Formula & Space group & Case & Theory & Result \\
\hline
Zr4Co3Zn & Pmm2 & - & r2SCAN & electrons per atom (filled shells, Zr 4d) 3.2; band centre from the Fermi level (filled shells, Zr 4d) -1.98 eV; electrons per atom (filled shells, Co 3d) 7.8; band centre from the Fermi level (filled shells, Co 3d) -1.98 eV; electrons per atom (filled shells, Zn 3d) 9.9; band centre from the Fermi level (filled shells, Zn 3d) -7.44 eV \\
Fr2TcF7 (francium technetium fluoride) & No. 15 & - & r²SCAN shifted to the HSE06 gap & refractive index at 589 nm (along a) 1.61; refractive index at 589 nm (along b) 1.65; refractive index at 589 nm (perpendicular to the ab plane) 1.65 \\
SrRhPdSb2 (strontium rhodium palladium antimonide) & No. 129 & 121Sb Mössbauer effect & r2SCAN & mean isomer shift against InSb 0.54 mm/s \\
Ir2GeSb & No. 26 & 121Sb Mössbauer effect & r2SCAN & isomer shift against InSb (Sb) 2.30 mm/s; quadrupole coupling (Sb) 4.22 mm/s; field gradient Vzz (Sb) -9.62 ×10²¹ V/m²; field gradient's asymmetry (Sb) 0.91 \\
La5S6 (lanthanum sulfide) & No. 12 & - & r²SCAN+rVV10 & reflectance (450 nm) 13 %; reflectance (550 nm) 11 %; reflectance (633 nm) 7 %; reflectance (650 nm) 7 % \\
W5Cr & Cmmm & - & r2SCAN & field gradient Vzz (Cr) 1.01 ×10²¹ V/m²; field gradient's asymmetry (Cr) 0.05; quadrupole coupling size (Cr) 3.66 MHz; highest NQR line (Cr) 1.83 MHz \\
InSbBr4 & No. 15 & - & r²SCAN+rVV10 & mean Bader charge (In) 0.76 e; mean Bader charge (Sb) 1.36 e; mean Bader charge (Br) -0.53 e \\
Co2F5 & Cc & - & HSE06 & computed band gap 2.06 eV \\
Pd4Ga3Si (palladium gallium silicide) & No. 146 & - & r2SCAN & permittivity at 633 nm (ε1) 6.8; permittivity at 633 nm (ε2) 29 \\
Zr11Co4In9 & Cmmm & - & r2SCAN & field gradient Vzz (Co) 4.45 ×10²¹ V/m²; field gradient's asymmetry (Co) 0.18; quadrupole coupling size (Co) 45.2 MHz; highest NQR line (Co) 9.66 MHz \\
Y2UPuO8 (yttrium uranium plutonium oxide) & No. 47 & - & r2SCAN & electron mass (along a) 1.2 m_e; electron mass (along b) 24 m_e \\
Cu2GeF8 & No. 12 & - & r²SCAN+U+rVV10 & electrons per atom (filled shells, F 2p) 5.6; band centre from the valence band top (filled shells, F 2p) -2.74 eV \\
C11H18N4O5SZn & No. 2 & - & r²SCAN+rVV10 & electron effective mass 3.10 electron masses \\
CaYF5 (calcium yttrium fluoride) & No. 15 & - & r²SCAN shifted to the HSE06 gap & refractive index at long wavelengths 1.52; electronic permittivity 2.32; refractive index at 589 nm 1.53; birefringence at long wavelengths 0.028; birefringence at 589 nm 0.029; Abbe number 100 \\
La2NiN3 & Immm & - & r2SCAN & bulk modulus 156 GPa \\
CsRbMgI4 (cesium rubidium magnesium iodide) & No. 11 & - & r²SCAN+rVV10 & energy above hull 11 meV/atom; cohesive energy 2.85 eV/atom; density 3.92 g/cm³; formation energy with spin-orbit coupling -1.517 eV/atom \\
BaAgZnF6 & C2 & - & r2SCAN & elastic constant (C11) 78.3 GPa; elastic constant (C12) 47.1 GPa; elastic constant (C13) 45.6 GPa; elastic constant (C22) 88.8 GPa; elastic constant (C23) 45.6 GPa; elastic constant (C33) 63.1 GPa \\
Mg2Ni3Ge (magnesium nickel germanide) & No. 194 & - & r2SCAN & volume 13.4 Å³ per atom \\
C13H11ClF2N2O3 & No. 2 & - & r²SCAN+rVV10 & nearest neighbours (C–H) 1.08 Å; nearest neighbours (C–O) 1.21 Å; nearest neighbours (C–N) 1.30 Å; nearest neighbours (C–C) 1.36 Å; nearest neighbours (C–F) 1.36 Å; nearest neighbours (C–Cl) 1.74 Å \\
Rb2K4Au2O (rubidium potassium gold oxide) & No. 139 & - & r2SCAN & magnetisation 0.018 T; spin polarisation at Fermi level -8 % \\
Sr3YCoO6 (strontium yttrium cobalt oxide) & No. 167 & - & r²SCAN+U & electrons per atom (filled shells, Y 4d) 1.3; band centre from the valence band top (filled shells, Y 4d) -2.46 eV; electrons per atom (filled shells, Co 3d) 7.2; band centre from the valence band top (filled shells, Co 3d) -1.99 eV; electrons per atom (filled shells, O 2p) 5.2; band centre from the valence band top (filled shells, O 2p) -1.92 eV \\
AgAs15 (silver arsenide) & No. 2 & - & r²SCAN+rVV10 & hole mass (at 17° from [1−10]) 0.17 m_e; hole mass (at 3° from [110]) 0.96 m_e; hole mass (at 9° from the normal to the ab plane) 1.9 m_e \\
DyAgPb & P63mc & - & r2SCAN & resistivity times mean free path along worst axis 133 ×10⁻¹⁶ Ω m² \\
Al3H7S & No. 156 & - & r²SCAN+rVV10 & hole mass (in the ab plane) 1.7 m_e; hole mass (along c) 12 m_e \\
Ba4FeRh2O9 (barium iron rhodium oxide) & No. 150 & - & r²SCAN+U & electron density of states mass 6.2 m_e; effective density of conduction states at 300 K 3.8e+20 per cm³; distance to the next conduction band of its spin 0.01 eV; distance to the conduction bottom of the other spin 0.01 eV; hole mass 8.2 m_e; hole density of states mass 8.8 m_e \\
Li2MnP2O7 & P21/c & - & HSE06 & computed least direct gap 5.79 eV \\
Y5P4Se & No. 71 & - & r2SCAN & mean Bader basin volume (Y) 15.2 Å³; mean Bader basin volume (P) 31.0 Å³; mean Bader basin volume (Se) 31.1 Å³ \\
PbUZrO6 & P-31c & - & r2SCAN & energy above hull 82 meV/atom; cohesive energy 6.39 eV/atom; density 7.32 g/cm³; formation energy with spin-orbit coupling -2.935 eV/atom \\
YFeRuSi2 (yttrium iron ruthenium silicide) & No. 119 & - & r2SCAN & elastic constant (C11) 231 GPa; elastic constant (C12) 111 GPa; elastic constant (C13) 110 GPa; elastic constant (C33) 208 GPa; elastic constant (C44) 88.7 GPa; elastic constant (C66) 84.3 GPa \\
intermetallic Ba2Ir3PdSn4 & No. 115 & - & r2SCAN & interband ε2 (3 eV) 8.1; interband ε2 (5 eV) 6.7 \\
ordered Cd0.5Zn0.5Te0.75Se0.25 & No. 5 & - & r²SCAN+rVV10 & bulk modulus 50 GPa \\
ordered Mg0.5Zn0.5Ir & No. 12 & - & r2SCAN & formation energy -0.26 eV per atom \\